Computed values

PBEsol predicts that hcp cobalt (P6₃/mmc) has a length of lattice vector a of 2.454 Å, a cell parameter along the c axis of 3.961 Å, a mass per unit volume of 9.472 g/cm³, a mean nearest-neighbour distance of 2.435 Å, a smallest first-neighbour distance of cobalt of 2.435 Å and a maximum first-shell bond length around cobalt of 2.454 Å. Measurements on it find a = 2.507, c = 4.069 Å (hexagonal) and a density of 8.83 g/cm³ (hexagonal).

rev-vdW-DF2 predicts that Sn4C3Ge (P3m1) (at 4 GPa) has a length of lattice vector a of 3.657 Å, a cell parameter along the c axis of 12.61 Å, a mass per unit volume of 6.636 g/cm³, a mean nearest-neighbour distance of 2.235 Å, a smallest first-neighbour distance of carbon of 2.182 Å and a maximum first-shell bond length around carbon of 2.218 Å.

PBE predicts that trigonal Sn₂GeTe₃ (P3̄m1) has a length of lattice vector a of 4.433 Å, a cell parameter along the c axis of 10.94 Å, a mass per unit volume of 6.181 g/cm³ and a mean nearest-neighbour distance of 3.118 Å.

PBEsol predicts that cubic gold indium antimonide Au₄InSb (F4̄3m) (at a pressure of 2 GPa) has a length of lattice vector a of 7.809 Å, a mass per unit volume of 14.29 g/cm³, a mean nearest-neighbour distance of 2.920 Å, a smallest first-neighbour distance of antimony of 3.238 Å, a maximum first-shell bond length around antimony of 3.382 Å and a change in cell volume of -1.585 %.

PBE predicts that a sheet of HfZrSe2Te2 (-2% uniaxial strain along a shortest lattice vector) has a length of lattice vector a of 3.752 Å, a unit cell dimension b of 6.762 Å, a mean nearest-neighbour distance of 2.759 Å, a vertical distance between the top and bottom atoms of 3.779 Å, a smallest first-neighbour distance of tellurium of 2.905 Å and a maximum first-shell bond length around tellurium of 2.913 Å.

PBEsol predicts that tetragonal intermetallic RuPt₂Ni (P4/mmm) (uniaxially strained by -2.4% along [110]) has a length of lattice vector a of 3.733 Å, a cell parameter along the c axis of 3.834 Å, a mass per unit volume of 17.10 g/cm³, a mean nearest-neighbour distance of 2.605 Å, a smallest first-neighbour distance of platinum of 2.605 Å and a maximum first-shell bond length around platinum of 2.675 Å.

PBE gives trigonal iridium zinc silicide Ir₂ZnSi₂ (P3̄m1) (+0.5% (0001) biaxial strain) a length of lattice vector a of 4.028 Å, a mass per unit volume of 11.08 g/cm³, a mean nearest-neighbour distance of 2.422 Å, a smallest first-neighbour distance of iridium of 2.384 Å, a maximum first-shell bond length around iridium of 2.574 Å and a strain along the (0001) plane normal of -1.062 %.

PBEsol predicts that WMoO6 (P21) has a length of lattice vector a of 3.902 Å, a unit cell dimension b of 7.442 Å, a cell parameter along the c axis of 7.602 Å, a mass per unit volume of 5.653 g/cm³, a mean nearest-neighbour distance of 1.780 Å and an angle between the a and c axes of the conventional cell of 90.08 degrees.

LDA gives trigonal magnesium zinc oxide MgZn₃O₄ (P3m1) a length of lattice vector a of 3.213 Å, a cell parameter along the c axis of 10.25 Å, a mass per unit volume of 5.155 g/cm³, a mean nearest-neighbour distance of 1.950 Å, a smallest first-neighbour distance of oxygen of 1.941 Å and a maximum first-shell bond length around oxygen of 1.963 Å.

PBEsol gives hexagonal cobalt(II) selenide (P6₃/mmc) a length of lattice vector a of 3.551 Å, a cell parameter along the c axis of 5.103 Å, a mass per unit volume of 8.218 g/cm³, a mean nearest-neighbour distance of 2.415 Å, a smallest first-neighbour distance of selenium of 2.415 Å and a maximum first-shell bond length around selenium of 2.415 Å. In the lab, it shows a = 3.61, c = 5.28 Å (freboldite) and a density of 7.65 g/cm³ (NiAs type).

PBEsol predicts that Li3Cd (Fm-3m) (+1.5% uniaxial strain along [111]) has a length of lattice vector a of 6.583 Å, a mass per unit volume of 3.102 g/cm³, a mean nearest-neighbour distance of 2.838 Å, a smallest first-neighbour distance of lithium of 2.838 Å, a maximum first-shell bond length around lithium of 2.890 Å and an average transverse strain of -0.343 %.

PBEsol gives trigonal intermetallic IrPtCo₂Cu₂ (P3m1) a length of lattice vector a of 2.625 Å, a cell parameter along the c axis of 25.01 Å, a mass per unit volume of 14.07 g/cm³, a mean nearest-neighbour distance of 2.520 Å, a smallest first-neighbour distance of platinum of 2.607 Å and a maximum first-shell bond length around platinum of 2.676 Å.

PBEsol gives cubic aluminum nitride (Fm3̄m) (+1% (111) biaxial strain) a length of lattice vector a of 4.070 Å, a mass per unit volume of 4.039 g/cm³, a mean nearest-neighbour distance of 2.035 Å, a smallest first-neighbour distance of aluminum of 2.035 Å, a maximum first-shell bond length around aluminum of 2.035 Å and a strain along the (111) plane normal of -0.159 %. In experiments on unstrained AlN (point group 6mm, P63mc), the density is 3.26 g/cm³. In experiments on unstrained AlN (rocksalt, Fm-3m), a = 4.04 Å.

PBE predicts that monoclinic W₂MoGeSi₅ (Cm) (-0.75% (001) biaxial strain) has a length of lattice vector a of 12.06 Å, a unit cell dimension b of 4.557 Å, a cell parameter along the c axis of 4.598 Å, a mass per unit volume of 9.054 g/cm³, a mean nearest-neighbour distance of 2.604 Å and a smallest first-neighbour distance of silicon of 2.584 Å.

PBE gives tetragonal intermetallic MnCoPt₃Pd₃ (P4̄m2) (uniaxially strained by -2.4% along [001]) a length of lattice vector a of 3.935 Å, a cell parameter along the c axis of 7.629 Å, a mass per unit volume of 14.32 g/cm³, a mean nearest-neighbour distance of 2.729 Å, a smallest first-neighbour distance of manganese of 2.759 Å and a maximum first-shell bond length around manganese of 2.782 Å.

PBE gives Co2Ag2Al3 (Cm) (-1% uniaxial strain along [001]) a length of lattice vector a of 11.49 Å, a unit cell dimension b of 2.855 Å, a cell parameter along the c axis of 6.742 Å, a mass per unit volume of 6.707 g/cm³, a mean nearest-neighbour distance of 2.481 Å and a smallest first-neighbour distance of silver of 2.614 Å.

PBE+U gives double perovskite BaYMn₂O₆ (C2/m) a length of lattice vector a of 7.966 Å, a unit cell dimension b of 7.753 Å, a cell parameter along the c axis of 7.815 Å and an angle between the a and c axes of the conventional cell of 90.40 degrees.

PBE predicts that orthorhombic zirconium tantalum hafnium nitride ZrTa₂HfN₄ (Cmmm) (at a pressure of 3 GPa) has a length of lattice vector a of 6.326 Å, a unit cell dimension b of 8.947 Å, a cell parameter along the c axis of 3.164 Å, a mass per unit volume of 12.75 g/cm³, a mean nearest-neighbour distance of 2.222 Å and an average of the 6 shortest interatomic distances from the Hf site of 2.208 Å.

PBE gives B2 cobalt monosilicide (+3.6% (111) biaxial strain) a length of lattice vector a of 2.824 Å, a mass per unit volume of 6.434 g/cm³, a mean nearest-neighbour distance of 2.338 Å, a smallest first-neighbour distance of silicon of 2.338 Å, a maximum first-shell bond length around silicon of 2.481 Å and a strain along the (111) plane normal of -3.054 %. As measured, unstrained CoSi (cubic, P213) has a density of 6.6 g/cm³.

PBE+D3(BJ) gives orthorhombic vanadium disulfide (Imma) a length of lattice vector a of 4.614 Å, a unit cell dimension b of 7.178 Å, a cell parameter along the c axis of 10.39 Å, a mass per unit volume of 2.220 g/cm³, a mean nearest-neighbour distance of 2.209 Å and a d_min(V–any atom) of 2.167 Å.

PBE gives an atomically thin sheet of magnesium zinc chloride MgZnCl₄ a length of lattice vector a of 3.627 Å, a unit cell dimension b of 6.276 Å, a mean nearest-neighbour distance of 2.496 Å and a vertical distance between the top and bottom atoms of 2.760 Å.

PBEsol predicts that Hf3Ru3BiAs2 (P3) (+3% biaxial strain in the (0001) plane) has a length of lattice vector a of 6.918 Å, a cell parameter along the c axis of 3.802 Å, a mass per unit volume of 12.62 g/cm³, a mean nearest-neighbour distance of 2.625 Å, a smallest first-neighbour distance of arsenic of 2.531 Å and a maximum first-shell bond length around arsenic of 2.761 Å.

PBE predicts that C40 CrSi2 (P6222) has a length of lattice vector a of 4.406 Å, a cell parameter along the c axis of 6.361 Å, a mass per unit volume of 5.040 g/cm³ and a mean nearest-neighbour distance of 2.472 Å. Experiment gives it a = 4.431, c = 6.371 Å (hexagonal) and a density of 4910 kg/m³, or 4.91 g/cm³ (C40).

PBE predicts that CdMn3Te4 (R3m) has a length of lattice vector a of 4.562 Å, a cell parameter along the c axis of 44.36 Å, a mass per unit volume of 4.909 g/cm³, a mean nearest-neighbour distance of 2.765 Å, a smallest first-neighbour distance of cadmium of 2.842 Å and a maximum first-shell bond length around cadmium of 2.863 Å.